Calculated properties

Task: estimate the RPBE ΔSCF on r2SCAN+rVV10 geometries result for a C atom (bonded to 3 H and C; one of 4 alike) of intact adsorbed SiH2(NEt2)2 on Ru(0001)-(1×1)-H with H in all fcc hollows (coverage 0.63 per nm²) (remark: not checked against measurements; at best metastable, as a reacted form is lower).
Answer: core-level C 1s binding-energy shift (relative to C bonded to 3 H and C in gaseous SiH2(NEt2)2, after adding the adsorbate-free surface's work function) -0.63 eV

Task: estimate the r²SCAN result for Ba substituting for Zr (Ba(Zr)) in m-ZrO2 (net spin 1 μB at charge -1 and 0 μB at charge -2) (remark: one charge is never the lowest (negative U); the host also self-traps holes; such energies were too low in their lab check).
Answer: E_abs for hole photoemission to the valence band from q = -1 (vertical) 2.22 eV

Task: estimate the r²SCAN result for BAs (F-43m, cubic) (under a constant hydrostatic pressure of 8 GPa, in tension along [100], other stresses relaxed, stress and strain counted from the hydrostatic state).
Answer: deformation enthalpy at 1% elongation 1.2 meV per atom, deformation enthalpy at 2.5% elongation 7.2 meV per atom, deformation enthalpy at 5% elongation 28.8 meV per atom, deformation enthalpy at 7.5% elongation 64.4 meV per atom, deformation enthalpy at 10% elongation 113.6 meV per atom and deformation enthalpy at 12.5% elongation 175.7 meV per atom

Q: What does PBEsol give for the band of the antisymmetric C-H stretch of CH3 bonded to C (2 modes per cell) at the reacting site after the step N-H* + Si(nPr)(OMe)3 → N-Si(nPr)(OMe)2* + MeOH on NH2/NH-terminated β-Si3N4(0001) (6.0 NH2 nm⁻², 6.0 NH nm⁻²) (1.5 nm² cell) (remark: not checked against measurements; the product may have lower forms; rough, from few k-points)?
A: The infrared intensity per cell, sum of the two in-plane polarizations is 52 km/mol.

Q: What does optB86b-vdW on r2SCAN geometries give for Be diffusing by the vacancy mechanism in molybdenum carbide (Mo2C) (Pbcn, orthorhombic) (on Mo's site, paired with a vacancy of Mo, axes a < c < b) (remark: not checked against measurements; activation energies built on it missed their lab check)?
A: The migration energy along [001] is 2.34 eV, the upper bound on E_m for in-plane migration in (010) is 2.76 eV, the upper bound on the migration barrier for three-dimensional diffusion is 2.91 eV and the E_saddle,max (solute hops) − E_min (solute–vacancy pair) is 1.11 eV.

Task: estimate the HSE06 result for Tc substituting for Ga in 3C-GaP (energetically preferred configuration in each charge state) (remark: a doubtful electronic state; not checked against measurements).
Answer: hydrostatic strain-induced shift in formation energy for charge state q = +1 at ΔV/V = -1.5%, with E_F at the valence band maximum -2 meV, hydrostatic strain-induced shift in formation energy for charge state q = +1 at ΔV/V = +1.5%, with E_F at the valence band maximum 3 meV, strain-induced change in formation energy of the defect in charge state +1 with the Fermi level at the valence band maximum, most favourable orientation, (001) biaxial strain of -2% 50 meV, strain-induced change in formation energy of the defect in charge state +1 with the Fermi level at the valence band maximum, most favourable orientation, (001) biaxial strain of +2% 127 meV, formation enthalpy change of the defect in charge state +1 with uniaxial loading along [110] to -1% strain, preferred orientation, Fermi energy at the valence-band edge 60 meV and formation enthalpy change of the defect in charge state +1 with uniaxial loading along [110] to +1% strain, preferred orientation, Fermi energy at the valence-band edge 32 meV

Task: estimate the ωB97M-V//r2SCAN+rVV10 result for acetic acid adsorbed on AlN(10-10), with one F on each top Al and one H on each top N (coverage 1.08 per nm², intact) (remark: not checked against measurements).
Answer: energy of adsorption, negative when adsorption is favorable -0.90 eV

Task: estimate the B2GP-PLYP-D3(BJ)//ωB97X-D3(BJ) result for the gas-phase ion-pair formation e⁻ + CrCp(CO)2(NO) → Cr(CO)2(NO)⁺ + Cp⁻ + e⁻ (remark: not checked against measurements; the double hybrid and the other functionals disagree; a ground state's spin is unsure).
Answer: 0 K thermochemical limit for the reaction 11.55 eV

Q: What does PBEsol give for intermetallic Ru2Al3 (I4/mmm, tetragonal) (Os2Al3-type structure, in shear on (010) along [100], other stresses relaxed)?
A: The τ_true at shear strain γ = 21% is 22.2 GPa.

Task: estimate the TASK on r2SCAN geometries result for GaSb (F-43m) with Mg on 3.12% of the Ga sites (5.5×10²⁰ cm⁻³) (periodic array of neutral dopants, at the undoped r2SCAN+rVV10 lattice, no spin-orbit coupling) (remark: the same calculation in HSE06 missed its lab check).
Answer: calculated E_g(charged) − E_g(neutral) for the undoped host with as many holes in jellium 0.001 eV, absorption-edge blueshift for the pristine host with as many holes and a uniform compensating background 0.505 eV, hole effective mass from the plasma frequency (undoped host in jellium, same p) 0.307 m₀ and bare plasma frequency ω_p of the pristine host at equal hole density in a uniform neutralising background 1.57 eV

Task: estimate the r²SCAN result for an In atom (bonded to 6 O; to 5 O without the defect; 2.50 Å from the defect) at interstitial H (charge -1; as a hydroxyl; nearest metals Zn at 2.5 Å, In at 2.5 Å, Zn at 2.5 Å, In at 2.6 Å and Zn at 2.6 Å) in a-InGaZnO4 model prepared by cooling at 3 K/ps (remark: not checked against measurements; a learned potential made the glass; it may ionize in a larger cell; metals trap two of the electrons, and in HSE06 such forms are almost never as stable as charge +1; includes a lasting rearrangement of the glass; without the cell's charged background, about 0.2 eV higher per unit of positive charge; with the core hole its sign may differ).
Answer: In 1s binding energy shift in the initial-state approximation, relative to the In mean in the pristine film -0.35 eV and initial-state ΔBE(In 1s) vs. the same atom without the defect -0.70 eV

Q: What does HSE06 give for H_i in the SiO2/Si(001) interface region under +1.5% biaxial strain (1.2 Å into the amorphous SiO2 from interface 1, bonded to 1 Si at charge +1, bonded to 1 H at charge -1) (remark: one site in one model; one charge is only metastable; includes a wider rearrangement of the stack; its rebonding leaves an atom further out short of a bond; the H stays a proton, with its electrons on the stack's own atoms; this method missed its lab check)?
A: The E_t − E_v (+1/0), Si is 1.25 eV, the trap level depth E_c − E_t for the +1/0 transition, relative to E_c of silicon is -0.37 eV, the +1/0 CTL referenced to the VBM of amorphous SiO2 is 4.84 eV and the energy from the +1/0 transition level up to the amorphous SiO2 CBM is 2.63 eV.